Crystal; Space group; System; Method; Total hafnium spin population [electrons]; Total oxygen spin population [electrons]; Total palladium spin population [electrons]
monoclinic HfO2; P21/c; Pd on Hf's site, charge +2, spin 1, about C1 symmetry; HSE06; -0.05; 1.99; 0.06